DFT results

SrWS4 (#88)
functional: HSE06
average volume per atom: 27 Å^3/atom

SnSi3 (Pmma), -3% uniaxial strain along [001]
functional: r2SCAN
theoretical band-gap energy: 0.0 eV

Cu2Sc2SO3 (#8)
functional: evGW0@PBEsol
theoretical Eg^dir: 2.866 eV

AlGaN2 (Cm)
functional: SCAN0
theoretical band-gap energy: 5.2 eV

TiFeCuIn (#216)
functional: r2SCAN+SOC
remark: not the ground state; doubtful
density of states within about 0.2 eV of the Fermi energy: 0.500 states/eV per atom
maximum spin magnetic moment on a single atom: 2.448 μB
maximum magnitude of the site-projected orbital moment: 0.040 μB

LaYO3 (#10)
functional: LDA
average volume per atom: 14 Å^3/atom

Cr3IrN (#221)
functional: PBEsol
average volume per atom: 11 Å^3/atom

SrMgZn2Ge2 (P-3m1), -2.4% biaxial strain in the (0001) plane
functional: r2SCAN
length of lattice vector a: 4.168 Å
c: 8.050 Å
mass density: 5.318 g/cm3
avg. NN distance rNN: 2.634 Å
distance from zinc to the closest atom in its first coordination shell: 2.427 Å
maximum first-shell Zn–neighbour separation r_max: 2.427 Å

Sr2Au3Sn (R-3m)
functional: HSE06
theoretical band-gap energy: 0.0 eV

Sc4Au3In (#166), (10-10) in-plane biaxial strain of -2%
functional: r2SCAN+SOC
average volume per atom: 20 Å^3/atom

CrS (P63/mmc)
functional: HSEsol
remark: not the ground state
density of states within about 0.2 eV of the Fermi energy: 0.263 states/eV per atom
spin polarisation near the Fermi level: 98.62 %
maximum spin magnetic moment on a single atom: 3.772 μB
experiment: CrS (monoclinic, C2/c): ordered moment = 3.4 μB (for Cr, neutron diffraction)

SrCa2LaRh (P4/mmm), on the lattice of SrCa2LaNi
functional: r2SCAN
density of states within about 0.2 eV of the Fermi energy: 0.817 states/eV per atom
free-carrier plasma energy averaged over all directions: 2.849 eV
unscreened plasma energy in the basal plane: 2.805 eV
Drude ħω_p (c-axis component): 2.936 eV
ρ0λ averaged over transport directions: 22.45 10⁻¹⁶ Ω m²
in-plane ρλ product: 23.30 10⁻¹⁶ Ω m²